Calculated properties

1. tetragonal HfZr3O8 (space group #115): GGA-PBEsol lowest zone-centre optic mode frequency (negative when imaginary) 45.08 1/cm, average ε_∞ 5.479
2. hexagonal AgAu4Pd (space group #187): revTPSS near-Fermi-level density of states (DOS, window half-width ≈ 0.2 eV) 0.335 states/eV per atom